Simulation summary

formula	symmetry	system	functional	volume [Å3/atom]
rhombohedral Zn5S2Se2Te	R3m, #160	(10-10)-plane biaxial strain: +3%	Stillinger-Weber (force field)	24
TiNbCo6	P4/mmm	-	SevenNet-0 (machine-learned potential)	12
trigonal CsRbWF6	P3m1, #156	-	PET-MAD-S 1.6 (machine-learned potential)	18
AlPt	P4/mmm	-	HISS	14
orthorhombic Co3Cu	Immm, #71	-	r²SCAN	11
AcLuTe3	Cmcm	-	GGA-PBEsol	33
rhombohedral Hg2Zn2Se3Te	R3m, #160	-	r2SCAN+rVV10	27
trigonal Ti2Mo2Se5Te3	P3m1, #156	(0001)-plane biaxial strain: +2%	rVV10	25